Q: What does PBEsol on HSE06 geometries give for the Si–Ca complex (Si_Y–Ca_Y) in cubic yttrium oxide (Ia-3) (charge -1, spin 1/2, on the Y site with 6 O at a mean 2.28 Å and the Y site with 6 O at a mean 2.28 Å, about C1 symmetry, nucleus: Y with 6 O at 2.20 to 2.66 Å, with the most spin) (remark: hardly checked against measurements for such a metal; this charge is never the stable one; the orbital term is left out, and may be large; the isotropic part lacks core polarization)?
A: The isotropic ⁸⁹Y hyperfine coupling a is -78.8 MHz and the axial ⁸⁹Y hyperfine coupling b (A∥ = a + 2b) is -3.66 MHz.